First-principles data

compound; space group; system; functional; remark; result
Bi₂Te₃; R-3m; two-dimensional (2D) nanosheet, thickness of 2 layers; PBE+D3(BJ); -; cleavage energy 0.46 J/m²
Hf₃SiO₈; R-3; -; PBE; doubtful; volume 10.6 Å³ per atom
Sn2S3Te; R-3m; -; PBEsol; -; calculated gap between filled and empty levels 0.016 eV
TaNb₂C₃; P-3m1; (10-10) facet, film thickness 5.4 Å; PBEsol; -; work function 4.07 eV
Ga₃N₂P; P3m1; Ge atom occupying a Ga lattice site (site 3 of 6), 1/18 substitution; r2SCAN; -; substitution energy 1.30 eV
Rb₃TaO₈; I-42m; neutral vacancy on the Rb sublattice (8-fold site), 24 atoms per supercell, pure elements as reference; PBE; doubtful: it includes the strain energy of another functional's geometry; defect formation energy 3.54 eV
LiAlSe₂; Cm; -; PBE; -; volume 23.8 Å³ per atom
ordered Hf₀.₂₅Zr₀.₅Ti₀.₂₅Si₀.₇₅Ge₀.₂₅; Pm; -; r2SCAN; -; energy of formation -0.85 eV per atom